First-principles data

crystal, symmetry, system, functional, remark, local spin population from Voronoi analysis [electrons]
HfZrO4, Pc, "silicon-silicon pair (Si_{Hf}–Si_{Hf}), polar orthorhombic phase, Hf and Zr in alternate (001) planes, charge -1, spin 1/2, about C1 symmetry, nucleus: Si with 5 O at 1.71 to 1.83 Å, part of the defect, 6.45 Å from the atom with the most spin", HSE06, this charge is never the stable one, 0.000